Simulation summary

SnZnF₆ in R-3, zinc-on-tin antisite defect by HSE => transition level above valence band (-1/-2) 2.95 eV, transition level below conduction band (-1/-2) 3.40 eV
zinc-blende CdTe, yttrium substitutional on cadmium by HSE => transition level above valence band (+1/0) 1.56 eV, transition level below conduction band (+1/0) 0.01 eV
RbHfF5 in Cmce, Al on Hf's site by r2SCAN with HSE06 band edges => transition level above valence band (0/-1) 3.02 eV, transition level below conduction band (0/-1) 6.09 eV
AcCl₃ in P6₃/m, magnesium substitutional on actinium by r2SCAN+rVV10 with HSE06 band edges => transition level above valence band (0/-1) 1.89 eV, transition level below conduction band (0/-1) 4.48 eV
UPbO₄ in Pbcm, bismuth substitutional on lead by r2SCAN with HSE06 band edges (remark: further charges may be stable) => transition level above valence band (+1/0) 1.81 eV, transition level below conduction band (+1/0) 1.33 eV
VInO₄ in Cmcm, oxygen vacancy, frac. coords [0, 0.25, 0.05], Wyckoff symbol 8f by HSE (remark: further charges may be stable) => transition level above valence band (+1/0) 3.26 eV, transition level below conduction band (+1/0) 1.45 eV, transition level above valence band (0/-1) 3.51 eV, transition level below conduction band (0/-1) 1.20 eV
AgAcCaTe₃ in P2₁/m, silver vacancy by r2SCAN+rVV10 with HSE06 band edges (remark: further charges may be stable) => transition level above valence band (0/-1) 0.09 eV, transition level below conduction band (0/-1) 1.39 eV
Al₄Sc₂Sr₆O₁₅ in C2, nitrogen substitutional on oxygen, Wyckoff 4c, x = 0.24, y = 0.3, z = 0.23 by DD-RSH-CAM => transition level above valence band (+1/0) 2.59 eV, transition level below conduction band (+1/0) 4.86 eV, transition level above valence band (0/-1) 3.79 eV, transition level below conduction band (0/-1) 3.67 eV
GaInZnO₄ in R3m, silver substitutional on indium by HSE => transition level above valence band (+2/+1) 0.24 eV, transition level below conduction band (+2/+1) 2.79 eV, transition level above valence band (+1/0) 0.74 eV, transition level below conduction band (+1/0) 2.29 eV, transition level above valence band (0/-1) 1.80 eV, transition level below conduction band (0/-1) 1.23 eV
monoclinic ZrO₂ in P2₁/c, complex formed by a fluorine substitutional on oxygen and a nitrogen substitutional on oxygen by HSE (remark: F_O–N_O(+6) may not be converged; F_O–N_O(+5) may not be converged) => transition level above valence band (+6/+5) 0.81 eV, transition level below conduction band (+6/+5) 4.40 eV
β′-MoO₃ in P2₁/c, oxygen vacancy, 4e (0.21, 0.05, 0.5) by DD-RSH-CAM (remark: further charges may be stable) => transition level above valence band (+2/+1) 3.19 eV, transition level below conduction band (+2/+1) 0.41 eV
ordered Sn₀.₇₅Ge₀.₂₅O₂ in Immm, antimony substitutional on germanium by HSE => transition level above valence band (+1/0) 2.87 eV, transition level below conduction band (+1/0) 0.02 eV